DFT results

At the r2SCAN+rVV10 level, barium hypophosphite (Ccce) shows an exfoliation energy of 11.0 meV/Å², an exfoliation energy of 19 meV/atom, a layer ionisation energy of 6.51 eV and a layer electron affinity of 0.44 eV.

At the r2SCAN+rVV10 level, NbTiTe4 (P2/m) shows an exfoliation energy of 21.7 meV/Å², an exfoliation energy of 87 meV/atom, an exfoliation energy from a better stacking of 23.7 meV/Å², a layer states at Fermi level of 0.56 per eV per atom and a layer work function of 4.75 eV.

According to r2SCAN+rVV10, BiYSe3 (R3m) has an exfoliation energy of 20.3 meV/Å², an exfoliation energy of 60 meV/atom, a layer step in vacuum level of 1.14 eV and a layer thickness between outermost nuclei of 6.72 Å.

At the r2SCAN+rVV10 level, YTe2Se (Cmcm) shows an exfoliation energy of 24.4 meV/Å², an exfoliation energy of 55 meV/atom, a layer states at Fermi level of 0.15 per eV per atom, a layer work function of 4.77 eV and a layer thickness between outermost nuclei of 8.69 Å.

According to r2SCAN+U+rVV10, V2O2BrCl (Pmm2) has an exfoliation energy of 15.3 meV/Å², an exfoliation energy of 32 meV/atom, a layer step in vacuum level of 0.29 eV and a layer thickness between outermost nuclei of 5.38 Å.

At the r2SCAN+rVV10 level, TaFeTe4 (Pmn2_1) shows an exfoliation energy of 23.8 meV/Å², an exfoliation energy of 91 meV/atom, a layer states at Fermi level of 0.21 per eV per atom, a layer band overlap of 0.32 eV and a layer work function of 4.69 eV.

According to r2SCAN+rVV10, CoSeCl (P3m1) has an exfoliation energy of 17.1 meV/Å², an exfoliation energy of 55 meV/atom, an exfoliation energy from a better stacking of 17.5 meV/Å² and a layer step in vacuum level of 0.14 eV.

According to r2SCAN+rVV10, Ga2(SO4)(TeO3)(OH)2 (P21/m) has an exfoliation energy of 54.6 meV/Å², an exfoliation energy of 89 meV/atom and an exfoliation energy without relaxing the layer of 73.0 meV/Å².

At the r2SCAN+rVV10 level, Mg3CdBr8 (R-3m) shows an exfoliation energy of 11.7 meV/Å², an exfoliation energy of 50 meV/atom, a layer ionisation energy of 7.57 eV and a layer electron affinity of 3.35 eV.

According to r2SCAN+rVV10, NiSrC (P4/nmm) has an exfoliation energy of 82.9 meV/Å², an exfoliation energy of 166 meV/atom, a layer states at Fermi level of 0.69 per eV per atom, a layer work function of 3.34 eV and a layer net moment of 0.64 μB per formula unit.

According to r2SCAN+rVV10, Sn2GaMnS5 (Cmc2_1) has an exfoliation energy of 39.9 meV/Å², an exfoliation energy of 96 meV/atom and an exfoliation energy without relaxing the layer of 60.6 meV/Å².

According to r2SCAN+rVV10, LiTl(IO3)4 (P-1) has an exfoliation energy of 36.8 meV/Å², an exfoliation energy of 65 meV/atom and an exfoliation energy without relaxing the layer of 44.5 meV/Å².